We ran PBEsol on U4Ir4TlIn in P4/m (+2.25% biaxial strain in the (001) plane) and found that its near-Fermi-level density of states (DOS, window half-width ≈ 0.2 eV) is 2.010 states/eV per atom, its spin polarization near the Fermi level is 42.77 %, its max. atomic spin moment ms is 0.760 μ_B, its E(ε) − E(0) is 10.56 meV per atom and its direction-averaged in-plane stress σip (positive for tension) is 3.730 GPa. We ran HSE06+D3(BJ) on CrRhTe in No. 63 (at 4 GPa) and found that its near-Fermi-level density of states (DOS, window half-width ≈ 0.2 eV) is 0.282 states/eV per atom, its arithmetic mean of the Voigt and Reuss shear moduli is 76.81 GPa, its aggregate Young's modulus Y (VRH) is 188.4 GPa and its Poisson's ratio (Voigt–Reuss–Hill average) is 0.226.